DFT-r2SCAN predicts that RuLuSr2O6 (space group P4/mmm) (remark: not the ground state; doubtful) has a spin polarisation near the Fermi level of 7.36 %.